{"compound": "Zn3S2Se", "space_group": "P31m", "method": "DFT-HSE06", "calculated widest gap near the Fermi level [eV]": 2.966, "calculated gap between filled and empty levels [eV]": 2.966}
{"compound": "TiMnIrGe", "space_group": "F-43m", "system": "neutral Ti vacancy, 32-atom cell", "method": "DFT-HSE06", "calculated widest gap near the Fermi level [eV]": 0.658, "calculated gap between filled and empty levels [eV]": 0.658}